Calculated properties

optB88-vdW//rev-vdW-DF2 run on Ru(Me-amd)2(CO)2 adsorbed on Ru(0001) precovered with 5.0 H per nm², 1.59 nm² cell, Me-amd: N,N'-dimethylacetamidinate (remark: the same calculation in rev-vdW-DF2 missed its lab check on clean surfaces; the search may have missed a lower arrangement of the layer) finished: adsorption energy (negative if bound) = -4.43 eV, change in adsorption energy from the clean surface (positive if weaker) = 0.18 eV
r²SCAN+rVV10//rev-vdW-DF2 run on atomic Cl on TaSi2(10-12), Si termination, precovered by 11.8 Si per nm², 1.53 nm² cell (remark: the same calculation in rev-vdW-DF2 missed its lab check on clean surfaces) finished: adsorption energy (negative if bound) = -3.80 eV, change in adsorption energy from the clean surface (positive if weaker) = -0.08 eV
RPBE//rev-vdW-DF2 run on SiH2Cl2* on Mo3Si(110) (Si-terminated) with 17.7 Mo per nm² pre-adsorbed, 1.35 nm² cell (remark: the same calculation in rev-vdW-DF2 missed its lab check on clean surfaces; an adsorbed state may be short-lived; it may split as it lands) finished: adsorption energy (negative if bound) = -0.22 eV
r²SCAN+rVV10 run on PH3 adsorbed on Si(100)-(2×1), with one Br on each dimer atom, coverage 0.85 per nm², intact (remark: not checked against measurements) finished: adsorption energy (negative if bound) = -0.17 eV
rev-vdW-DF2 run on AlI3 on the Al/Sc-terminated (111) surface of Al3Sc at an initial N(CH3)2 coverage of 4.3 nm⁻², 1.16 nm² cell (remark: this method missed its lab check on clean surfaces; an adsorbed state may be short-lived) finished: adsorption energy (negative if bound) = -0.78 eV
RPBE//rev-vdW-DF2 run on atomic Cl adsorbed on Si-terminated NiSi2(111) precovered with 15.6 Si per nm², 1.15 nm² cell (remark: the same calculation in rev-vdW-DF2 missed its lab check on clean surfaces) finished: adsorption energy (negative if bound) = -3.04 eV, change in adsorption energy from the clean surface (positive if weaker) = 0.17 eV
rev-vdW-DF2//r²SCAN+rVV10 run on aniline adsorbed on bare zinc-blende ZnS(110), coverage 0.82 per nm², intact (remark: the same calculation in r2SCAN+rVV10 missed its lab check) finished: adsorption energy (negative if bound) = -1.15 eV
r²SCAN+rVV10//rev-vdW-DF2 run on CpH adsorbed on Ni-terminated δ-Ni2Si(100) (axes b < a < c) precovered with 15.3 Si per nm², 1.05 nm² cell (remark: the same calculation in rev-vdW-DF2 missed its lab check on clean surfaces) finished: adsorption energy (negative if bound) = -1.55 eV, change in adsorption energy from the clean surface (positive if weaker) = 0.86 eV
HSE06-D3//r²SCAN+rVV10 run on CH4 on GaN(10-10) with every top Ga capped by one NH2 and every top N capped by one H, coverage 1.01 per nm², intact (remark: not checked against measurements) finished: adsorption energy (negative if bound) = -0.18 eV
rev-vdW-DF2//r²SCAN+rVV10 run on HNMe2 adsorbed on hydroxylated tetragonal SrTiO3(001), SrO-ended, with 3.3 OH that bridge two Sr and 3.3 lattice OH per nm², coverage 0.83 per nm², intact (remark: not checked against measurements; the real surface's reconstruction is left out; the surface is metastable, as it has a lower form) finished: adsorption energy (negative if bound) = -0.76 eV
RPBE//rev-vdW-DF2 run on MoF6 adsorbed on CO-precovered Mo(110) with 5.3 CO per nm², 1.12 nm² cell (remark: the same calculation in rev-vdW-DF2 missed its lab check on clean surfaces; the layer rearranges into a higher form than its reference, and a lower one may exist; an adsorbed state may be short-lived) finished: adsorption energy (negative if bound) = -1.40 eV, change in adsorption energy from the clean surface (positive if weaker) = 0.06 eV
RPBE//rev-vdW-DF2 run on H2/IrSi(011) (b < a < c setting, Si-terminated) with 12.7 H/nm² preadsorbed, 1.57 nm² cell (remark: the same calculation in rev-vdW-DF2 missed its lab check on clean surfaces) finished: adsorption energy (negative if bound) = 0.03 eV, change in adsorption energy from the clean surface (positive if weaker) = 0.01 eV
rev-vdW-DF2 run on TiBr4 adsorbed on Al-terminated γ-TiAl(110) precovered with 8.8 CH3 per nm², 1.37 nm² cell (remark: this method missed its lab check on clean surfaces; the surface itself rearranges; the layer rearranges into a lower form than its reference; the search may have missed a lower arrangement of the layer; may include a further rebuilding of the surface; the layer is metastable) finished: adsorption energy (negative if bound) = -0.64 eV
optB88-vdW//rev-vdW-DF2 run on C2H6 adsorbate on Ir(100) (remark: the same calculation in rev-vdW-DF2 missed its lab check) finished: adsorption energy (negative if bound) = -0.35 eV, formation energy (against CH4(g) and H2(g)) = 0.36 eV
optB88-vdW//rev-vdW-DF2 run on AlCl3 on dmap-covered Al-terminated θ-CuAl2(001) (2.2 dmap per nm²), 1.83 nm² cell, dmap: 1-dimethylamino-2-propoxide (remark: the same calculation in rev-vdW-DF2 missed its lab check on clean surfaces; the surface itself rearranges; the layer rearranges into a higher form than its reference, and a lower one may exist) finished: adsorption energy (negative if bound) = -2.18 eV
r²SCAN+rVV10 run on atomic N adsorbed on hydroxylated α-Al2O3(0001), with 5.1 terminal OH and 5.1 bridging OH per nm², coverage 0.73 per nm² (remark: not checked against measurements; at best metastable, as a reacted form is lower in r2SCAN+rVV10) finished: adsorption energy (negative if bound) = -0.13 eV, adsorption energy (against half a free N2 molecule) = 4.67 eV
r²SCAN+rVV10 run on dicobalt hexacarbonyl tert-butylacetylene adsorbed on Si0.5Ge0.5(100)-(2×1), with one Cl on each dimer atom, coverage 0.41 per nm², intact (remark: not checked against measurements; one random arrangement of the alloy) finished: adsorption energy (negative if bound) = -0.63 eV
rev-vdW-DF2 run on C2H4 on O-precovered W(110) (half monolayer, threefold hollows, 2×1 periodicity), coverage 0.88 per nm², intact (remark: not checked against measurements) finished: adsorption energy (negative if bound) = -1.24 eV
rev-vdW-DF2 run on HCHO on Al/Ru-terminated RuAl(110) (remark: this method missed its lab check) finished: adsorption energy (negative if bound) = -1.72 eV, formation energy (against CH4(g), H2O(g) and H2(g)) = 0.61 eV
ωB97M-V//r²SCAN+rVV10 run on hydroxylated monoclinic HfO2(001) (7.6 bridging OH per nm²) with adsorbed SiH3(NiPr2), coverage 0.95 per nm², intact (remark: not checked against measurements) finished: adsorption energy (negative if bound) = -1.08 eV
r²SCAN+rVV10 run on CF2 on the clean W-terminated WC(0001) surface, coverage 1.14 per nm², intact (remark: this method missed its lab check; at best metastable, as a reacted form is lower in r2SCAN+rVV10) finished: adsorption energy (negative if bound) = -2.91 eV
ωB97M-V//r²SCAN+rVV10 run on AlMe2(OiPr) adsorbed on bare GaAs(110), coverage 0.74 per nm², intact (remark: the same calculation in r2SCAN+rVV10 missed its lab check; counts from the monomer, though the vapour can be largely dimers) finished: adsorption energy (negative if bound) = -1.86 eV
HSE06-D3//r²SCAN+rVV10 run on Ta(NMe2)5 adsorbed on bare In0.5Ga0.5As(110), coverage 0.51 per nm², intact (remark: the same calculation in r2SCAN+rVV10 missed its lab check; the alloy is an ordered stand-in) finished: adsorption energy (negative if bound) = -1.58 eV
r²SCAN+rVV10 run on Hf(NMe2)4 adsorbed on AlN(0001), with three F for every four top Al atoms, coverage 1.00 per nm², intact (remark: not checked against measurements; partly dissociated, with a bond stretched by over 18%; the slab has an unscreened polarization field; a bond of the surface opens) finished: adsorption energy (negative if bound) = -5.26 eV